NbSn2S4Se2 (C2/m) / SevenNet-0 (machine-learned potential) (remark: doubtful: it includes the strain energy of another functional's geometry) / ΔH_f: -0.53 eV/atom